At the r2SCAN meta-GGA level, an In atom (bonded to 5 O; 3.48 Å from the defect) at an O vacancy (charge +2; the missing O was bonded to 1 In, 2 Ga and 1 Zn; nearest metals Ga at 2.2 Å, Ga at 2.2 Å, In at 2.3 Å, Zn at 2.7 Å and In at 3.3 Å) in amorphous InGaZnO<sub>4</sub> (a-InGaZnO<sub>4</sub>) (remark: such values missed their lab check, which had only other elements; a learned potential made the glass) shows a quadrupole coupling C_Q of ¹¹⁵In of -262 MHz and a field-gradient asymmetry η of 0.38.

At the LAK on r2SCAN geometries level, an In atom (bonded to 5 O; 3.88 Å from the defect) at interstitial H (charge -1; as H on metal; nearest metals In at 1.7 Å, In at 2.2 Å, Zn at 2.3 Å, Zn at 3.4 Å and In at 3.5 Å) in amorphous indium gallium zinc oxide with an atomic ratio of In:Ga:Zn = 10:1:1 (remark: such values missed their lab check, which had only other elements; a learned potential made the glass; usually not the lowest form at this charge; includes a lasting rearrangement of the glass; the sign means little, as η is near 1) shows a quadrupole coupling C_Q of ¹¹⁵In of -76 MHz.

At the HSE06 on r2SCAN geometries level, an In atom (bonded to 5 O; to 6 O without the defect; 2.33 Å from the defect) at an O vacancy (charge +2; the missing O was bonded to 3 In; nearest metals In at 2.1 Å, In at 2.1 Å, In at 2.3 Å, In at 3.5 Å and In at 3.6 Å) in amorphous In<sub>2</sub>O<sub>3</sub> (a-In<sub>2</sub>O<sub>3</sub>) (remark: such values missed their lab check, which had only other elements; a learned potential made the glass; includes a lasting rearrangement of the glass) shows a quadrupole coupling C_Q of ¹¹⁵In of 127 MHz.

At the LAK on r2SCAN geometries level, an In atom (bonded to 5 O; to 6 O without the defect; 3.51 Å from the defect) at an O vacancy holding two H (charge 0; as two H on metals; the missing O was bonded to 1 In, 1 Ga and 1 Zn; nearest metals Zn at 1.9 Å, Ga at 1.9 Å, In at 2.3 Å, Zn at 3.4 Å and Zn at 3.5 Å) in amorphous In-Ga-Zn oxide (In:Ga:Zn = 5:1:6) (remark: such values missed their lab check, which had only other elements; a learned potential made the glass; the sign means little, as η is near 1) shows a quadrupole coupling C_Q of ¹¹⁵In of 203 MHz.

At the LAK on r2SCAN geometries level, an In atom (bonded to 5 O; 3.65 Å from the defect) at interstitial H (charge -1; as H on metal; nearest metals Zn at 1.6 Å, Ga at 1.9 Å, Zn at 2.3 Å, Ga at 2.8 Å and Ga at 3.0 Å) in amorphous indium gallium zinc oxide with an atomic ratio of In:Ga:Zn = 2:3:1 (remark: such values missed their lab check, which had only other elements; a learned potential made the glass; usually not the lowest form at this charge) shows a quadrupole coupling C_Q of ¹¹⁵In of 178 MHz.

At the HSE06 on r2SCAN geometries level, an In atom (neighbours O at 2.07, 2.10, 2.11, 2.19 and 2.23 Å; nearest metal In at 3.22 Å; 2.44 Å from the defect) at interstitial H (charge +1; as a hydroxyl; nearest metals In at 2.4 Å, Ga at 2.6 Å, In at 2.7 Å, In at 2.9 Å and Ga at 3.2 Å) in amorphous In-Ga-O with In:Ga = 3:1 (remark: such values missed their lab check, which had only other elements; a learned potential made the glass) shows a quadrupole coupling C_Q of ¹¹⁵In of -106 MHz and a field-gradient asymmetry η of 0.72.

At the r2SCAN meta-GGA level, an In atom (bonded to 5 O; 3.26 Å from the defect) at interstitial H (charge +1; as a hydroxyl; nearest metals In at 2.6 Å, In at 2.6 Å, In at 2.7 Å, In at 3.1 Å and In at 3.3 Å) in amorphous indium gallium zinc oxide with an atomic ratio of In:Ga:Zn = 3:1:2 (remark: such values missed their lab check, which had only other elements; a learned potential made the glass; the sign means little, as η is near 1) shows a quadrupole coupling C_Q of ¹¹⁵In of -174 MHz and a field-gradient asymmetry η of 0.98.

At the r2SCAN meta-GGA level, an In atom (bonded to 5 O at 2.11 to 2.18 Å) in amorphous indium gallium zinc oxide with an atomic ratio of In:Ga:Zn = 2:1:1 (defect-free quenched configuration #4) (remark: such values missed their lab check, which had only other elements; a learned potential made the glass) shows a quadrupole coupling C_Q of ¹¹⁵In of 270 MHz and a field-gradient asymmetry η of 0.61.

At the r2SCAN with semicore states level, an In atom (bonded to 5 O at 2.08 to 2.26 Å) in amorphous In-Zn-O with In:Zn = 5:1 (defect-free quenched configuration #1) (remark: such values missed their lab check, which had only other elements; a learned potential made the glass) shows a quadrupole coupling C_Q of ¹¹⁵In of 335 MHz.

At the HSE06 on r2SCAN geometries level, an In atom (bonded to 6 O at 2.08 to 2.54 Å) in amorphous indium gallium zinc oxide with an atomic ratio of In:Ga:Zn = 3:1:1 (defect-free quenched configuration #3) (remark: such values missed their lab check, which had only other elements; a learned potential made the glass) shows a quadrupole coupling C_Q of ¹¹⁵In of -211 MHz.

At the HSE06 on r2SCAN geometries level, an In atom (neighbours O at 2.15, 2.16, 2.17, 2.30 and 2.31 Å; H at 1.85 Å; nearest metal Ga at 3.12 Å; 1.85 Å from the defect) at an O vacancy holding two H (charge 0; as two H on metals; the missing O was bonded to 4 In; nearest metals In at 2.1 Å, In at 2.2 Å, In at 2.6 Å, In at 2.6 Å and In at 3.3 Å) in amorphous indium gallium zinc oxide with an atomic ratio of In:Ga:Zn = 4:2:3 (remark: such values missed their lab check, which had only other elements; a learned potential made the glass; the sign means little, as η is near 1) shows a quadrupole coupling C_Q of ¹¹⁵In of -233 MHz and a field-gradient asymmetry η of 0.96.

According to LAK on r2SCAN geometries, an In atom (bonded to 6 O at 2.08 to 2.40 Å) in amorphous In-Ga-Zn oxide (In:Ga:Zn = 2:1:2) (defect-free, quenched sample 1) (remark: such values missed their lab check, which had only other elements; a learned potential made the glass) has a quadrupole coupling C_Q of ¹¹⁵In of 235 MHz.